Calculated properties

AM05 predicts that ordered In$_{0.5}$Al$_{0.25}$Ga$_{0.25}$P$_{0.75}$As$_{0.25}$ (Cm) (remark: doubtful: it includes the strain energy of another functional's geometry) has an enthalpy of mixing ΔH$_{mix}$ from the Cm end members In$_{2}$Ga$_{2}$P$_{3}$As and In$_{2}$Al$_{2}$P$_{3}$As of 2.667 meV per atom.